intermetallic Pt$_7$Ni (Fm-3m, #225) (uniaxial [111] strain of -1%) was studied in optB86b-vdW, where its net moment equals 0.22 μB/atom.